DFT results

Within MACE-MPA-0 (machine-learned potential), Ag₂FeVS₄ [Amm2] (remark: not the ground state; doubtful) is found to have a volume per atom of 22 A^3/atom.

Pd₄Al₃ [Immm] was studied in HSE06, where its volume per atom equals 15 A^3/atom.

Mg₄RhAg [P4/mmm] (at 1.5 gigapascals) was studied in LAK, where its volume per atom equals 18 A^3/atom.

Within LDA, Hf₃NbCN₃ [Pmmm] is found to have a volume per atom of 11 A^3/atom.

Within BLYP, MgPb₂SnSeS₃ [Pm] (remark: doubtful: this method may have relaxed the cell to another structure than the given one) is found to have a volume per atom of 28 A^3/atom.

ordered Mo₀.₇₅W₀.₂₅N₂ [P6̄m2] was studied in optB86b-vdW, where its volume per atom equals 9 A^3/atom.

Within SCAN+rVV10, ZrTi2Pd3Si3 [P3m1] is found to have a volume per atom of 17 A^3/atom.

Within PET-OMat-S (machine-learned potential), Hg2PdCu3 [P-3m1] is found to have a volume per atom of 16 A^3/atom.